r2SCAN run on Zr2IrPd5 (P4/mmm), (113) surface finished: vacuum work function = 4.49 eV